First-principles data

Task: estimate the DFT (r2SCAN) result for Mg3SnO (Pm-3m) (remark: without scattering by electrons).
Answer: lattice thermal conductivity along a at 300 K by the Boltzmann equation in r2SCAN 4.69 W/(m K), lattice thermal conductivity along b at 300 K by the Boltzmann equation in r2SCAN 4.69 W/(m K), lattice thermal conductivity along c at 300 K by the Boltzmann equation in r2SCAN 4.69 W/(m K), mean lattice thermal conductivity with one isotope of each element at 300 K by the Boltzmann equation in r2SCAN 4.79 W/(m K) and lattice thermal conductivity in its best direction at 300 K by the Boltzmann equation in r2SCAN 4.69 W/(m K)